According to PBEsol, La<sub>4</sub>AgAuPb<sub>4</sub> [Cm] has a density of 9.818 g/cm³, a mean distance to the nearest neighbour of 3.025 Å, a lattice constant a of 11.76 Å, a lattice constant b of 4.721 Å, a lattice constant c of 11.49 Å and a β of the conventional cell of 116.4 °.

At the SCAN level, CsKH2Cl4 [I422] (on the lattice of CsKH2Br4) shows a computed band gap of 5.73 eV.

At the r²SCAN level, Y<sub>2</sub>CrAlO<sub>6</sub> [P4/mmm] (remark: not the ground state) shows an elastic constant C33 of 441.2 GPa, an elastic constant C44 of 109.9 GPa, a largest spin moment on one atom of 2.400 μB, a Poisson's ratio (Hill average) of 0.249, a longitudinal speed of sound in a polycrystal of 8.349 km/s and a transverse speed of sound in a polycrystal of 4.827 km/s.

According to HSE06, Ca<sub>2</sub>ZrS<sub>2</sub>Se<sub>2</sub> [I4/mmm] has a computed band gap of 0.59 eV.

According to PBEsol, Ta<sub>2</sub>W<sub>2</sub>Ir [I4/mmm] has a density of states within about 0.2 eV of the Fermi level of 0.728 states/eV per atom, a shear modulus (Hill average) of 81.38 GPa, a Young's modulus (Hill average) of 223.0 GPa, an elastic constant C11 of 362.6 GPa, an elastic constant C12 of 291.1 GPa and an elastic constant C13 of 214.4 GPa.

At the HSE12 level, PtSn<sub>4</sub> [Ccce] (under uniaxial strain of -0.5% in the [100] direction) shows a density of states within about 0.2 eV of the Fermi level of 0.210 states/eV per atom, an energy relative to the unstrained cell of 0.300 meV/atom and a uniaxial stress, positive in tension of -0.716 GPa.

According to PET-OMat-S (machine-learned potential), Sr4In2Zn6Sn3Ge5 [Fmm2] (-0.75% biaxial strain in the (001) plane) has a volume of 23.9 Å³/atom.

At the PBEsol+SOC level, MgNiC2O6 [R-3] shows a magnetic moment of 0.20 μB/atom.

According to PET-OMat-S (machine-learned potential), Pd<sub>2</sub>CuSn [P4/mmm] (pressure: 4 GPa) has a volume of 15.4 Å³/atom.

At the r²SCAN level, CaScSeS [R3m] shows a volume of 21.4 Å³/atom.

According to SG4, Pt5ZnSi [P4/mmm] (remark: doubtful) has a density of states within about 0.2 eV of the Fermi level of 0.644 states/eV per atom.

According to PET-OMAD-S (machine-learned potential), YSbS [Pmmn] (on the lattice of YAsS) has a shear modulus (Hill average) of 69.77 GPa, a Young's modulus (Hill average) of 178.8 GPa, a Poisson's ratio (Hill average) of 0.282, a longitudinal speed of sound in a polycrystal of 5.854 km/s, a transverse speed of sound in a polycrystal of 3.228 km/s and an elastic Debye temperature of 394.1 K.